Simulation summary

AuCu2La, (11-20) film, about 9 Å thick (on the ordered crystal's own axes), with Zn for the outermost Au by r2SCAN meta-GGA (remark: doubtful) => DOS near EF (about ±0.2 eV) 0.736 states/eV per atom
Cs2F6NaTl in Fm-3m, v_Na^{0} defect, 40-atom cell by r2SCAN meta-GGA => average outward relaxation of the first-neighbor shell around the defect 0.083 angstrom, maximum displacement of a host atom from its unrelaxed position 0.083 angstrom
ilmenite NiTiO3 in R-3, Fe substituting for Ti, 1 in 8 by r2SCAN+rVV10 (remark: not the ground state) => total magnetization of the cell 20 Bohr magnetons, highest spin magnetic moment among all atomic sites 3.626 Bohr magnetons
CuNiYZn in R3m, Ni_Y^{0} defect, 32-atom cell, from the pure elements by DFT-LDA (remark: doubtful: it includes the strain energy of another functional's geometry) => ΔEf 3.7 eV
CuNiTa in P-6m2, (11-20) face, 6.2 Å film by WC (remark: doubtful: it includes the strain energy of another functional's geometry) => γ_surf 3.0 J/m²
germanium monotelluride in P4/m, (100) face, 11.1 Å film by HSE06 hybrid DFT => computed bandgap 0.7 eV; vs lab value: bulk GeTe (R3m): optical gap = 0.5 eV
Cu3MgZn2 in P63/mmc, (10-10) face, 10.8 Å film by DFT (PBEsol) => DOS near EF (about ±0.2 eV) 0.368 states/eV per atom
Cd2Zn5S5Te2 in R3m, Cl substituting for S (site 1 of 5), 1 in 15 by DFT (PBEsol) => computed E_gap (HOMO-LUMO) 0.000 eV
LaYCu4Si4 in Cmmm by r2SCAN meta-GGA => S-wave velocity of the polycrystalline material 3.572 km s⁻¹, Debye temperature from elastic wave velocities 464.5 K
scheelite-type BaMoO4 in I41/a, Co substituting for Mo, 1 in 4 by HSE06 hybrid DFT => ΔE_sub 8.8 eV
chalcopyrite silver aluminum disulfide, Pb_Al defect, 1 in 8 by r2SCAN meta-GGA => cell parameter a 5.749 angstrom, c-axis lattice parameter 10.60 angstrom, mean distance between the dopant and its 4 nearest neighbours 2.660 angstrom, relative variation of the volume per atom 3.426 %
In3N2P in Imm2, (100) face, 3.7 Å film by r2SCAN meta-GGA => ⟨dNN⟩ 2.136 angstrom, distance between the top and bottom atomic planes of the slab 3.657 angstrom, separation of the closest pair of atoms 2.061 angstrom
Ag3Mg, (0001) film, about 7 Å thick, with Zn for the outermost Ag by BLYP (remark: doubtful) => work function Φ 3.1 eV
Pd5SnTe2, Pd_Sn^{0} defect in a sheet, 32-atom cell by HSE06 hybrid DFT => work function Φ 4.7 eV
iron pernitride in Pnnm, (010) face, 6.8 Å film by r2SCAN meta-GGA => computed bandgap 0.0 eV
Co2Fe5Ni in Pm, v_Co^{0} defect (8-fold site), 32-atom cell, from the pure elements by HSE06 hybrid DFT (remark: doubtful: it includes the strain energy of another functional's geometry) => ΔEf 2.4 eV
BrC2CsN2Ni in I4/mmm, C_N^{0} defect, 28-atom cell by PBEsol+DMFT => largest long-lived d-shell local moment in the paramagnetic state 1.770 Bohr magnetons, maximum short-time (τ = 0) d-shell moment 1.848 Bohr magnetons
As4Ga2SiZn in I-42m by MN12-SX => computed widest band gap in the vicinity of the Fermi level 1.612 eV, computed E_gap (HOMO-LUMO) 1.612 eV
BaTiAs2O8 in P-3, N substituting for O (4-fold site), 1 in 24 by HSE06 hybrid DFT (remark: doubtful: it includes the strain energy of another functional's geometry) => ΔE_sub 5.2 eV
CaSn2Te3 in Immm by DFT (PBEsol) => formation enthalpy -0.7 eV per atom
Cu3GaHf2 in Fmmm, Ga_Hf^{0} defect (next to 10 Cu, 2 Ga and 2 Hf), 36-atom cell by r2SCAN meta-GGA => average outward relaxation of the first-neighbor shell around the defect -0.013 angstrom, maximum displacement of a host atom from its unrelaxed position 0.092 angstrom
Ba3Hf2O7 in I4/mmm by PBEsol+SOC => computed widest band gap in the vicinity of the Fermi level 3.519 eV, computed E_gap (HOMO-LUMO) 3.519 eV
perovskite SrIrO3 in Pnma, (001) surface, 11.0 Å film by DFT-LDA => CBM depth below vacuum 5.2 eV
Ge2Ni3SiTi3 in P-62m, (10-10) face, 21.3 Å film by DFT-LDA => work function Φ 4.0 eV
NbPdTa in P4/nmm, v_Nb^{0} defect, 24-atom cell, from the pure elements by r2SCAN+SOC (remark: doubtful: it includes the strain energy of another functional's geometry) => ΔEf 3.3 eV
ordered Mg0.375Cd0.25Zn0.375Se in Pm, Cl_Se defect (site 7 of 8), 1 in 16 by N12 => computed widest band gap in the vicinity of the Fermi level 1.111 eV, computed E_gap (HOMO-LUMO) 0.000 eV
ordered Ga0.5Al0.5Se0.5S0.5 in P-3m1, sheet, 4 layers by HISS => VBM depth below vacuum 6.9 eV
PtZn3, (100) film, about 8 Å thick, with Co for the outermost Pt by DFT (PBEsol) (remark: doubtful) => magnetic moment 0.1 μB/atom
Ta3NbS8 in Imm2 by rev-vdW-DF2 => volume 19 Å³ per atom
ordered CaPtSi0.5Ge0.5 in P21 by HSE06 hybrid DFT => longitudinal wave velocity of the polycrystalline aggregate 3.824 km s⁻¹, S-wave velocity of the polycrystalline material 1.479 km s⁻¹, Debye temperature from elastic wave velocities 178.3 K
Mo4Ta4W3 in C2/m, (110) face, 8.9 Å film by HSE06 hybrid DFT => DOS near EF (about ±0.2 eV) 0.622 states/eV per atom
B2 CoAl in Pm-3m by AM05 => DOS near EF (about ±0.4 eV) 0.480 states/eV per atom